Calculations on Ru2CoNiSi8 (C2/m) (+2% isotropic strain within the (001) plane) with revPBE yield a density of states within about 0.4 eV of the Fermi level of 0.238 states/eV per atom.
Calculations on ZrNb5CN5 (P3m1) (+2% axial strain in the [11-20] direction) with DFT-r2SCAN yield a density of states within about 0.4 eV of the Fermi level of 0.264 states/eV per atom, an energy relative to the unstrained cell of 5.821 meV/atom and a uniaxial stress, positive in tension of 9.050 GPa.